vdW-DF-cx predicts that Mg₂Cd₅STe₆ [Cm] (remark: doubtful: it includes the strain energy of another functional's geometry) has a formation energy per atom of -0.53 eV atom⁻¹.

optB88-vdW predicts that Co4NiAl5 [P4/mmm] (remark: doubtful: it includes the strain energy of another functional's geometry) has a formation energy per atom of -0.63 eV atom⁻¹.

vdW-DF-cx gives MgTi₂B₆ [P6/mmm] (remark: doubtful: it includes the strain energy of another functional's geometry) a formation energy per atom of -0.77 eV atom⁻¹.

MACE-MPA-0 (machine-learned potential) predicts that ScGa2 [Cmcm] (remark: doubtful: it relaxed to a cell whose proportions differ from the given one's by over 8%) has a formation energy per atom of -0.47 eV atom⁻¹.

PET-OMat-S (machine-learned potential) gives SnZn₅S₃TeSe₂ [Cm] a formation energy per atom of -0.55 eV atom⁻¹.

r²SCAN gives LiMgPdSn [P4̄2m] a formation energy per atom of -0.55 eV atom⁻¹.

GGA-PBEsol predicts that VRh [Pmma] has a formation energy per atom of -0.37 eV atom⁻¹.

DFT-LDA gives ZrMo₂SnSe₈ [P2/m] (remark: doubtful: it includes the strain energy of another functional's geometry) a formation energy per atom of -0.52 eV atom⁻¹.

RPA@r2SCAN predicts that TaNiGe [P4/nmm] has a formation energy per atom of -0.39 eV atom⁻¹.

RPA@r2SCAN predicts that Pt₂Ag₃ [R3̄m] has a formation energy per atom of -0.07 eV atom⁻¹.

GAM predicts that InSc₇N₈ [R3̄m] (remark: doubtful: it includes the strain energy of another functional's geometry) has a formation energy per atom of -1.02 eV atom⁻¹.

WC gives HfZr₂Cu [P4/mmm] a formation energy per atom of -0.11 eV atom⁻¹.